Calculated properties

PrBi2O4Cl in P4/mmm | r2SCAN (remark: doubtful: the cells may be in different spin or electronic states, so their differences needn't come from the stated change) | D(E) averaged from about 0.2 eV below to about 0.2 eV above EF: 0.197 states/eV per atom | electron spin polarization in an energy window around EF: 86.71 % | max. atomic spin moment ms: 1.765 Bohr magnetons
rhombohedral FeAg in R3̄m, +1.6% biaxial strain in the (10-10) plane | PBE | D(E) averaged from about 0.2 eV below to about 0.2 eV above EF: 0.925 states/eV per atom | average electron speed at the Fermi level: 3.810 10⁵ m/s | electron spin polarization in an energy window around EF: -68.01 % | max. atomic spin moment ms: 2.842 Bohr magnetons | total energy per atom referenced to zero strain: 4.253 meV/atom | average in-plane stress (tensile positive): 2.690 GPa